crystal  symmetry  system  functional  result  observed
Ti  No. 191  pressure: 8 GPa  PET-OMAD-S (machine-learned potential)  minimum optical phonon frequency ω$_{min}$ at the Γ point (imaginary modes negative) 117.7 cm^-1  -
Li$_{6}$MnO$_{4}$  No. 186  -  PBEsol  maximum local spin moment 3.462 μB  -
SrFePt  No. 74  -2.4% [100] uniaxial strain  PET-OMat-S (machine-learned potential)  volume per atom 19.4 Å³ per atom  -
Bi$_{2}$Te$_{3}$  No. 166  -  PBE+D4  calculated band gap 0.26 eV  band gap 0.15 eV (0 K)